First-principles data

* PH3 bound to hydroxylated monoclinic HfO2(001), areal density of bridging OH 7.6/nm², undissociated, 0.95 molecules/nm²: rev-vdW-DF2//r²SCAN+rVV10 (remark: not checked against measurements) E_slab+ads − E_slab − E_ads,free -0.46 eV
* Si(100)-(2×1), with one H on each dimer atom, reaction Si-H* + AlMe3 → Si-AlMe2* + CH4 (ligand exchange on a hydrogen-ended surface), 1.18 nm² cell: transition-state theory on rev-vdW-DF2//r²SCAN+rVV10 (remark: not checked against measurements) log10 of the rate constant in s⁻¹ from the adsorbed state at 300 °C 4.5, log10 of the rate constant in s⁻¹ from the adsorbed state at 400 °C 5.7
* cubic Rh [Fm-3m], vanadium substitutional: LAK + defect scattering theory dρ_0/dc (c → 0) 2.47 μΩ cm per at.%
* Fe (single atom) / free-standing pristine 1L 1T-TiS2: HSE06+rVV10 on r²SCAN+rVV10 geometries (remark: the same calculation in r2SCAN+rVV10 missed its lab check) E_bind at the most favourable binding site, free-atom reference, positive when bound 3.35 eV, relative energy of the permeation transition state (reference: isolated atom) -1.58 eV